Crystal & Symmetry & Theory & Result & experimental value \\
\hline
tetragonal PbLa$_{2}$S$_{4}$ & I$\bar{4}$2d, tetragonal & r²SCAN & mass density 5.95 g cm⁻³; formation energy with respect to competing phases 14 meV/atom; atomization energy per atom 5.19 eV atom⁻¹ & - \\
tetragonal PdPtZn$_{2}$ & P4/mmm, tetragonal & r²SCAN & E$_{form}$ -0.6 eV atom⁻¹ & - \\
BaPdAs & P63/mmc & r²SCAN & E$_{form}$ -1.1 eV atom⁻¹ & - \\
Pb3O2Br2 & Pnma & r²SCAN+rVV10 & E$_{form}$ -1.3 eV atom⁻¹ & formation enthalpy -738.06 kJ/mol, or -1.0928 eV/atom \\
Ti$_{2}$InC MAX phase & - & isotropic Eliashberg theory in r²SCAN & isotropic Eliashberg T$_{c}$ (r2SCAN) 0.0 K & superconducting temperature 3.1 K \\
monoclinic Bi$_{2}$SnSe$_{4}$ & C2/m, monoclinic & r²SCAN+rVV10 & mean atomic volume 30 Å³ per atom & - \\
orthorhombic Y$_{3}$Zn$_{11}$ & Immm, orthorhombic & r²SCAN & mass density 6.71 g cm⁻³; formation energy with respect to competing phases -1 meV/atom; atomization energy per atom 2.42 eV atom⁻¹; Fermi-level density of states 0.41 per eV per atom & - \\
orthorhombic caesium tribromide (CsBr$_{3}$) & Pnma, orthorhombic & time-dependent r²SCAN & position of the main maximum of −Im(1/ε) in TD-DFT 21.0 eV & - \\